Computed values

Q: What does AMSET in r²SCAN with spin-orbit coupling give for SiHI (P21/m) (temperature: 300, carriers: holes, doping: 19)?
A: The hole mobility at room temperature (AMSET) is 13 cm²/Vs and the thermoelectric power from AMSET for 10¹⁹ holes/cm³ at room temperature is 362 uV/K.

Q: What does AMSET (r²SCAN's bands fitted to HSE06's, with spin-orbit coupling) give for BeICl (Cmmm) (temperature: 300, bands: hse06, carriers: holes, doping: 19)?
A: The hole mobility at room temperature (AMSET) is 23 cm²/Vs, the hole mobility μh at room temperature along the second-highest-mobility axis (AMSET) is 19 cm²/Vs, the polar optical phonon (POP) fraction of intrinsic hole scattering at room temperature is 60 %, the Fröhlich scattering rate for holes in the pristine material at room temperature is 32.7 per ps, the hole drift mobility μ computed using AMSET at a carrier density of 10¹⁹ cm⁻³ and 300 K is 8 cm²/Vs and the p-type conductivity at p = 10¹⁹ cm⁻³ and 300 K (AMSET) is 12 S/cm.

Task: estimate the AMSET (r²SCAN's bands fitted to HSE06's, with spin-orbit coupling) result for Na2KBN2 (I4/mmm).
Answer: hole mobility at room temperature (AMSET) 1 cm²/Vs, (S²σ)_max for hole doping (AMSET, T = 300 K) 18.7 μW/(cm K²), thermoelectric power from AMSET for 10¹⁹ holes/cm³ at room temperature 517 uV/K, p-type conductivity at p = 10¹⁹ cm⁻³ and 300 K (AMSET) 3 S/cm, peak p-type ZT at room temperature with an assumed lattice thermal conductivity 0.41 and hole mobility μh at room temperature along the second-highest-mobility axis (AMSET) 1 cm²/Vs